Calculated properties

Mg<sub>2</sub>PbSrO<sub>2</sub>S<sub>2</sub> (P3m1, No. 156) was studied in r²SCAN+rVV10, where its theoretical electronic band gap equals 3.0 eV. Sr2HfS4 (I4/mmm) was studied in PBEsol, where its C13 equals 34.79 GPa, its C33 equals 127.3 GPa, its C44 equals 23.91 GPa, its Poisson's ratio (Voigt–Reuss–Hill average) equals 0.292, its aggregate compressional wave velocity V<sub>P</sub> equals 4.880 km/s and its aggregate shear-wave velocity V<sub>S</sub> equals 2.646 km/s. In<sub>2</sub>AuPt (P-3m1, No. 164) was studied in r2SCAN (remark: doubtful), where its (ρλ)_avg over directions equals 10.39 10⁻¹⁶ Ω m² and its product of resistivity and electron mean free path along the c direction equals 17.17 10⁻¹⁶ Ω m². CsRbHCl (R3m) was studied in AM05, where its volume per atom equals 36 Å3/atom. Within PBEsol+DMFT, In<sub>2</sub>Ni<sub>2</sub>Sb (P-3m1, No. 164) (keeping the Au<sub>2</sub>In<sub>2</sub>Sb lattice) is found to have a theoretical electronic band gap of 0.0 eV. AlAsO<sub>4</sub> (P2/c, No. 13) was studied in PBEsol, where its conduction-band effective mass equals 0.35 mₑ. Within r²SCAN+D3(BJ), VMo2TaS8 (Pmm2) (+3% shear strain between [010] and [100]) is found to have a mean nearest-neighbour distance of 2.388 Å, a min. V–1NN distance of 2.348 Å and a longest V bond length in the first coordination shell of 2.374 Å. Hf<sub>2</sub>TiB<sub>6</sub> (P6/mmm, No. 191) was studied in PET-OMat-S (machine-learned potential), where its Voigt–Reuss–Hill shear modulus equals 233.5 GPa, its Young's modulus (Voigt–Reuss–Hill average) equals 529.6 GPa, its C11 equals 588.9 GPa, its C12 equals 47.69 GPa, its C13 equals 124.5 GPa and its C33 equals 410.5 GPa. Within HSE06, InPt<sub>6</sub>Si (P4/mmm, No. 123) is found to have a theoretical electronic band gap of 0.0 eV. Within AM05, In7Sn2 (P-31m) is found to have a volume per atom of 26 Å3/atom. Within r²SCAN+rVV10, SrGe4O9 (C2) is found to have an enthalpy of formation of -2.1 eV per atom. Within rev-vdW-DF2, Au3InSb2 (I4/mmm) (+5.4% shear strain between [100] and [001]) is found to have a near-Fermi-level density of states (DOS, window half-width ≈ 0.2 eV) of 0.461 states/eV per atom, an energy difference ΔE with respect to the unstrained lattice of 0.748 meV atom⁻¹ and a σ<sub>shear</sub> of 0.212 GPa. AgNaF<sub>2</sub> (P2<sub>1</sub>/m, No. 11) (uniaxial strain ε = +2% along [100]) was studied in r²SCAN+D3(BJ), where its static relative permittivity equals 8. δ′-Ti<sub>2</sub>N (I4<sub>1</sub>/amd, No. 141) (ε<sub>biax</sub> = +2% in the (001) plane, all other strains zero) was studied in r2SCAN (remark: without LO-TO splitting), where its highest optical phonon frequency at Γ equals 624 1/cm. Mo<sub>2</sub>YLaN<sub>6</sub> (Pm, No. 6) (uniaxial strain ε = +1.2% along [001]) was studied in M06-HF, where its theoretical minimum direct band gap equals 7.875 eV. Within PBEsol, Sc<sub>2</sub>SeP (R-3m, No. 166) is found to have a (ρλ)_avg over directions of 14.98 10⁻¹⁶ Ω m², a resistivity–mean free path product in the basal plane of 12.76 10⁻¹⁶ Ω m², a Poisson's ratio (Voigt–Reuss–Hill average) of 0.228, an aggregate compressional wave velocity V<sub>P</sub> of 6.418 km/s, an aggregate shear-wave velocity V<sub>S</sub> of 3.811 km/s and an elastic Debye temperature θ<sub>D</sub> of 471.6 K. Ca<sub>2</sub>NI (P6<sub>3</sub>/mmc, No. 194) was studied in B3LYP, where its theoretical electronic band gap equals 3.9 eV. TiPbF<sub>6</sub> (Fm-3m, No. 225) was studied in HSE06, where its enthalpy of formation equals -3.2 eV per atom. Within HSE06, RbMgCl3 (Pm-3m) is found to have a lowest Γ-point phonon frequency excluding acoustic modes (imaginary reported as negative) of 67.65 1/cm. Pd<sub>2</sub>CoFe<sub>3</sub> (P4/mmm, No. 123) (keeping the Fe<sub>3</sub>CoNi<sub>2</sub> lattice) was studied in r2SCAN, where its net spin moment equals 1.8 Bohr magnetons per atom. Within MACE-MPA-0 (machine-learned potential), InAsO<sub>4</sub> (I-4, No. 82) (remark: without LO-TO splitting) is found to have a highest optical phonon frequency at Γ of 843 1/cm. Within SevenNet-l3i5 (machine-learned potential), WRu3Si4 (R3) (remark: without LO-TO splitting) is found to have a highest optical phonon frequency at Γ of 413 1/cm. 4H-SnS<sub>2</sub> was studied in r²SCAN+D3(BJ), where its volume per atom equals 23 Å3/atom. Nb<sub>3</sub>Li<sub>2</sub>NaO<sub>6</sub> (Cm, No. 8) was studied in HSE06, where its theoretical electronic band gap equals 2.5 eV.